Simulation summary

At the LDA level, Ni4ZrSrSi4 in P4mm shows a calculated electronic band gap of 0.00 eV. According to PBE, NbFe3Li3O8 in R-3m (-0.75% uniaxial deformation along [0001]) has a calculated electronic band gap of 0.00 eV. At the PBEsol level, ordered Hf0.75Zr0.25O2 in I-42m (+1% uniaxial deformation along [001]) shows a calculated electronic band gap of 4.43 eV. According to PBEsol0, TiAsCl in P3m1 (+1% biaxial strain in (0001), no Poisson relaxation) has a calculated electronic band gap of 1.98 eV. At the PBE level, wurtzite ZnO in P63mc (-2.4% biaxial strain in the (0001) plane) shows a calculated electronic band gap of 0.76 eV. Experimentally, unstrained ZnO (P63mc) has a band gap of 3.2 eV (300 K). At the PBEsol+D3 level, LaTeCl in P4/nmm (-3.6% uniaxial deformation along [110]) shows a calculated electronic band gap of 0.33 eV. According to r2SCAN, ordered Hf0.25Zr0.75N in Pm-3m (constrained to the HfTi3N4 lattice) has a calculated electronic band gap of 0.00 eV. According to PBEsol, Ti2SrBaO6 in P4/mmm (biaxial ε_∥ = -1%, (110) plane) has a calculated electronic band gap of 1.79 eV. In experiments on Ba0.5Sr0.5TiO3 (alloy, Pm-3m), the optical gap is 3.2 eV (film, spin-coated at 8000 rpm on Si, annealed at 850 C, Tauc plot from reflectance).